We ran r²SCAN+rVV10 on hexagonal MgB₂(0001) grown on α-MoB(001), fit 2 and found that its work of separation is 4.83 J/m², its shortest distance across is 1.73 Å and its contact potential is 1.37 eV.